Computed values

With r²SCAN+rVV10, we obtain for the reaction Si-O + HF → Si-F + H-O of one molecule with one Si-O bond in densified a-SiO2 (molecular precursor state at one 123° Si–O–Si bridge selected for a low transition state, bond to be broken 1.65 Å, 4 O on the attacked Si, 2 Si on the leaving O) (remark: the glass is a bond-switching model) a distance between the attacked Si and the leaving O of 1.65 angstrom, a Si···F separation of the attacked centre and the guest molecule's F of 3.26 angstrom, a separation of the migrating hydrogen from the molecule-derived fluorine of 0.96 angstrom and a distance between the leaving O and the transferred H of 2.91 angstrom.
Calculations on the reaction Si-O + H2S → Si-SH + H-O of one molecule with one Si-O bond in methyl-terminated OSG (SiCOH) with Me/Si ≈ 0.67 (Si27C18O45H54 cell) (TS, one typical site with d(Si–O) = 1.63 Å and ∠Si–O–Si = 148° before reaction, attacked Si bound to 3 O + 1 C, leaving O to 2 Si) with r²SCAN+rVV10 (remark: the glass is a bond-switching model) yield a distance between the attacked Si and the leaving O of 1.95 angstrom, a Si···S separation of the attacked centre and the guest molecule's S of 2.50 angstrom, a separation of the migrating hydrogen from the molecule-derived sulfur of 1.84 angstrom and a distance between the leaving O and the transferred H of 1.05 angstrom.
Calculations on the reaction Si-O + HCl → Si-Cl + H-O of one molecule with one Si-O bond in organosilicate glass (SiCOH) with 25% of its bridges as Si-CH2-Si (Si32C16O48H32 model) (post-reaction configuration for one bond chosen for a low-lying saddle point, originally 1.63 Å long, with target Si attached to 3 O and 1 C and departing O to 2 Si at 130° relative to the bond) with r²SCAN+rVV10 (remark: the glass is a bond-switching model; the attacked bond doesn't fully break) yield a distance between the attacked Si and the leaving O of 2.04 angstrom, a Si···Cl separation of the attacked centre and the guest molecule's Cl of 2.16 angstrom, a separation of the migrating hydrogen from the molecule-derived chlorine of 2.67 angstrom and a distance between the leaving O and the transferred H of 1.00 angstrom.